Computed values

Formula	Case	Method	Remark	Ga 2p core-level binding energy shift relative to the Ga average in the defect-free film [eV]
low-density a-InGaZnO4 (ρ = 5.24 g/cm³)	Ga atom (neighbours O at 1.85, 1.92, 1.99 and 2.00 Å; H at 1.65 Å; nearest metal In at 3.08 Å; 1.65 Å from the defect) at interstitial H (charge -1; as H on metal; nearest metals Ga at 1.6 Å, In at 2.0 Å, Ga at 2.9 Å, Ga at 3.1 Å and Ga at 3.1 Å)	HSE06 ΔSCF on r2SCAN geometries	not checked against measurements; a learned potential made the glass; usually not the lowest form at this charge; without the cell's charged background, about 0.2 eV higher per unit of positive charge	-0.16